{"formula": "tungstia", "sg": "P-421m, #113", "case": "+1.5% shear strain between [110] and [001]", "xc": "GGA-PBEsol", "strain energy [meV per atom]": 0.614, "stress in shear [GPa]": 0.920}